With DFT-PBEsol, we obtain for polar orthorhombic (Pca21) ZrO2 with Y on 6.25% of the cation sites and W on 3.12% of the cation sites (stress-free, one quasi-random Zr29Y2WO64 cell, single domain, axis 1 the long one and 3 along the polarization as counted from fluorite) (remark: not checked against measurements) an elastic constant C44 of 79 GPa, an elastic constant C55 of 80 GPa and an elastic constant C66 of 115 GPa.
With DFT (LDA), we obtain for polar o-Hf$_{0.5}$Zr$_{0.5}$O$_2$ co-doped with cation-site Y (12.5%) and anion-site F (6.25%) (fully relaxed, one Hf$_{14}$Zr$_{14}$Y$_4$O$_{60}$F$_4$ special quasirandom structure (SQS), single-domain, x_1 along the long axis and x_3 along P, with P referenced to fluorite) (remark: not checked against measurements) an elastic constant C44 of 84 GPa, an elastic constant C55 of 86 GPa and an elastic constant C66 of 119 GPa.
With r2SCAN+rVV10, we obtain for vacancy-compensated Tb-doped Pca2₁ Hf$_{0.5}$Zr$_{0.5}$O$_2$, Tb on 18.8% of cation sites and vacancies on 4.69% of O sites (fully relaxed, one Hf$_{13}$Zr$_{13}$Tb$_6$O$_{61}$ special quasirandom structure (SQS), single-domain, x_1 along the long axis and x_3 along P, with P referenced to fluorite) (remark: not checked against measurements; the polar phase is strongly distorted; a more distorted form of the stress-free polar phase is lower) an elastic constant C44 of 54 GPa, an elastic constant C55 of 66 GPa and an elastic constant C66 of 79 GPa.
Calculations on Pca21-phase HfO$_2$ with magnesium on 3.12% of its cation sites, 1.56% of its O sites vacant to compensate and a further 3.12% vacant without compensation (fully relaxed, one Hf$_{31}$MgO$_{61}$ special quasirandom structure (SQS), single-domain, x_1 along the long axis and x_3 along P, with P referenced to fluorite) with DFT-r2SCAN (remark: not checked against measurements) yield an elastic constant C44 of 88 GPa, an elastic constant C55 of 81 GPa and an elastic constant C66 of 121 GPa.